BeCa₂O₃ (space group Imm2) was studied in WC, where its theoretical minimum direct band gap equals 2.796 eV.